Calculated properties

According to r²SCAN+DMFT at 600 K with a fixed double counting, paramagnetic, V₅Mn₄Al₂Si (P3̄m1) (double counting: fixed, bands: r2scan, kelvin: 600) has a DMFT bandgap Eg in the PM phase of 0.0 eV, a largest persistent on-site moment along one axis in the paramagnetic DMFT solution of 0.83 Bohr magnetons and a largest instantaneous local magnetic moment along one axis from DMFT of 2.16 Bohr magnetons. At the PBEsol+DMFT at 600 K with a fixed double counting, paramagnetic level, Ni2Pd2Pt (R-3m) (double counting: fixed, bands: pbesol, kelvin: 600) shows a DMFT bandgap Eg in the PM phase of 0.0 eV, a DMFT quasiparticle mass enhancement m*/mb of 1.93, a coefficient of the T-linear electronic heat capacity per formula unit in DMFT of 49.3 mJ/(mol K²), a largest persistent on-site moment along one axis in the paramagnetic DMFT solution of 0.56 Bohr magnetons and a largest instantaneous local magnetic moment along one axis from DMFT of 1.08 Bohr magnetons. According to r²SCAN+DMFT at 600 K with a fixed double counting, paramagnetic, TaCo₃Ru₄ (P6̄m2) (double counting: fixed, bands: r2scan, kelvin: 600) has a DMFT bandgap Eg in the PM phase of 0.0 eV, a DMFT quasiparticle mass enhancement m*/mb of 1.40, a coefficient of the T-linear electronic heat capacity per formula unit in DMFT of 25.5 mJ/(mol K²), a largest persistent on-site moment along one axis in the paramagnetic DMFT solution of 0.30 Bohr magnetons and a largest instantaneous local magnetic moment along one axis from DMFT of 1.55 Bohr magnetons. At the r²SCAN+DMFT at 600 K with a fixed double counting, paramagnetic level, TlCuFe2Se2S2 (I-4m2) (double counting: fixed, kelvin: 600) shows a DMFT bandgap Eg in the PM phase of 0.0 eV and a largest instantaneous local magnetic moment along one axis from DMFT of 2.76 Bohr magnetons.